Simulation summary

Within HSE06, a Si dangling bond (backed by two Ge and one O) near the interface of HfO2/SiO2 on Si0.75Ge0.25(001) strained to Si (0.4 Å into the Si0.75Ge0.25 from interface 4, the lower (001) face of Si0.75Ge0.25 against SiO2, total charge -1, reaction: Si-H + H in a bond of the channel → bare Si + H2) (remark: one path at one site in one model; the bonds that change differ from those named; this method missed its lab check) is found to have an energy of the initial state relative to the neutral dangling bond alone, H2 in the gas and an electron at the conduction edge of Si0.75Ge0.25 of -0.97 eV and an energy of the transition state relative to the neutral dangling bond alone, H2 in the gas and an electron at the conduction edge of Si0.75Ge0.25 of 0.55 eV.
Within r²SCAN, a Si dangling bond (three Si back-bonds) near the interface of SiO2 on Si0.75Ge0.25(001) coherently strained to Si (0.8 Å into the Si0.75Ge0.25 from interface 2, total charge -1, reaction: Si-H + H in a bond of the channel → bare Si + H2) (remark: one path at one site in one model; the bonds that change differ from those named; the reactants have a lower arrangement; the same calculation in HSE06 missed its lab check) is found to have an energy of the initial state relative to the neutral dangling bond alone, H2 in the gas and an electron at the conduction edge of Si0.75Ge0.25 of 0.16 eV.